PtTiSe2Te2 (Cm), 2D sheet, 2L / LDA / mean density of states in a window of roughly ±0.2 eV centred on E_F: 0.274 states/eV per atom
Cu2Pd5 (C2/m), (1 0 0) surface plane, 5.5-Å-thick slab / GGA-PBEsol / mean density of states in a window of roughly ±0.2 eV centred on E_F: 1.439 states/eV per atom
Co, slab model of the (0001) surface, ~14 Å thick / r²SCAN / mean density of states in a window of roughly ±0.2 eV centred on E_F: 0.741 states/eV per atom / spin polarization near the Fermi level: -65.50 % / largest local magnetic moment (spin contribution): 2.000 μ_B
TiSi (Cmmm), (1 0 0) surface plane, 16.3-Å-thick slab / GGA-PBEsol (remark: doubtful) / mean density of states in a window of roughly ±0.2 eV centred on E_F: 0.583 states/eV per atom
AgCu2 (P-3m1), (10-10) surface, 9.3 Å film / LDA (remark: doubtful: the k-mesh, or the interpolation on it, may be too coarse) / mean density of states in a window of roughly ±0.2 eV centred on E_F: 0.329 states/eV per atom
TaV2W3 (Cmmm), (010) surface, 4.4 Å film / LDA / mean density of states in a window of roughly ±0.2 eV centred on E_F: 1.256 states/eV per atom
VNbAs2Br2 (Cm), sheet, 2 layers / PBE+D3(BJ) / mean density of states in a window of roughly ±0.2 eV centred on E_F: 0.688 states/eV per atom / spin polarization near the Fermi level: -26.47 % / largest local magnetic moment (spin contribution): 1.066 μ_B
PdNiGe2 (Pmn2_1), (1 0 0) surface plane, 3.5-Å-thick slab / optB86b-vdW / mean density of states in a window of roughly ±0.2 eV centred on E_F: 0.648 states/eV per atom
orthorhombic RuB2 / rVV10 / mean density of states in a window of roughly ±0.2 eV centred on E_F: 0.217 states/eV per atom
rutile VO2 (P42/mnm) / GGA-PBE (remark: doubtful) / mean density of states in a window of roughly ±0.2 eV centred on E_F: 0.798 states/eV per atom
W2Mo3 (C2/m), (100) surface, 19.2 Å film / GGA-PBE / mean density of states in a window of roughly ±0.2 eV centred on E_F: 0.674 states/eV per atom
FeSb2, slab model of the (010) surface, ~10 Å thick / WC / mean density of states in a window of roughly ±0.2 eV centred on E_F: 0.797 states/eV per atom / spin polarization near the Fermi level: -33.92 % / largest local magnetic moment (spin contribution): 1.989 μ_B
W (Im-3m), (1 1 0) surface plane, 11.2-Å-thick slab / PW91 / mean density of states in a window of roughly ±0.2 eV centred on E_F: 0.673 states/eV per atom
Sn2ZnNa6 (C2/m), (0 1 0) surface plane, 10.9-Å-thick slab / GGA-PBEsol / mean density of states in a window of roughly ±0.2 eV centred on E_F: 0.191 states/eV per atom
In (I4/mmm), (001) surface, 13.9 Å film / r²SCAN / mean density of states in a window of roughly ±0.2 eV centred on E_F: 0.412 states/eV per atom
Al2Mg (P-3m1), (10-11) surface plane, 7.6-Å-thick slab / BLYP / mean density of states in a window of roughly ±0.2 eV centred on E_F: 0.436 states/eV per atom
B2 MnV, (1 1 0) surface plane, 10.2-Å-thick slab / WC (remark: doubtful) / mean density of states in a window of roughly ±0.2 eV centred on E_F: 0.925 states/eV per atom
Ag2CuSn (P21/m), (100) surface, 9.8 Å film / r2SCAN+SOC / mean density of states in a window of roughly ±0.2 eV centred on E_F: 0.256 states/eV per atom
NiMoSi (F-43m), (1 1 0) surface plane, 5.9-Å-thick slab / r²SCAN (remark: doubtful) / mean density of states in a window of roughly ±0.2 eV centred on E_F: 0.498 states/eV per atom
delta′-NbN (P63/mmc), (10-10) surface, 10.3 Å film / GGA-PBE / mean density of states in a window of roughly ±0.2 eV centred on E_F: 0.502 states/eV per atom
PbSi2Ge3 (Imm2) / GGA-PBE / mean density of states in a window of roughly ±0.2 eV centred on E_F: 0.067 states/eV per atom
V3Ta2Si (P6_3/mmc), (10-10) surface plane, 4.2-Å-thick slab / GGA-PBEsol / mean density of states in a window of roughly ±0.2 eV centred on E_F: 1.462 states/eV per atom
TaTiC (Imma), (1 1 0) surface plane, 6.5-Å-thick slab / r²SCAN / mean density of states in a window of roughly ±0.2 eV centred on E_F: 0.569 states/eV per atom
Ni3S2 (R32), (0001) surface, 7.0 Å film / GGA-PBEsol / mean density of states in a window of roughly ±0.2 eV centred on E_F: 1.083 states/eV per atom
Al2CuCo (Pmn2_1) / GGA-PBE / mean density of states in a window of roughly ±0.2 eV centred on E_F: 0.465 states/eV per atom
TiHf2C3 (P-3m1), (10-10) surface plane, 5.5-Å-thick slab / GGA-PBEsol / mean density of states in a window of roughly ±0.2 eV centred on E_F: 0.534 states/eV per atom
CsCl-type PbLi, (1 1 0) surface plane, 12.4-Å-thick slab / GGA-PBEsol (remark: doubtful: the k-mesh, or the interpolation on it, may be too coarse) / mean density of states in a window of roughly ±0.2 eV centred on E_F: 0.278 states/eV per atom
IrO2 (P42/mnm), (001) surface, 4.7 Å film / GGA-PBE / mean density of states in a window of roughly ±0.2 eV centred on E_F: 1.060 states/eV per atom
MgAg (R-3m), (10-10) surface, 3.5 Å film / GGA-PBE (remark: doubtful) / mean density of states in a window of roughly ±0.2 eV centred on E_F: 0.340 states/eV per atom
Tc2NbTa (Fm-3m) / GGA-PBEsol (remark: doubtful) / mean density of states in a window of roughly ±0.2 eV centred on E_F: 0.309 states/eV per atom
ZrHfC (Pmn2_1), (1 0 0) surface plane, 6.6-Å-thick slab / r²SCAN / mean density of states in a window of roughly ±0.2 eV centred on E_F: 0.654 states/eV per atom
NbYSi4 (Amm2), (0 1 0) surface plane, 5.5-Å-thick slab / GGA-PBE / mean density of states in a window of roughly ±0.2 eV centred on E_F: 0.755 states/eV per atom